| Formula | Case | Functional | Remark | Change in electrostatic potential from the vacuum below to the vacuum above [V] |
|---|---|---|---|---|
| monolayer PtS2 on a polar monolayer of α-In2Se3-type Al2Te3 | 2×2 on √3×√3 cells, rotated by 30°, the polar layer strained to fit, the polar layer's dipole away from PtS2, which lies on its sixfold side | rev-vdW-DF2 | not checked against measurements | -1.486 |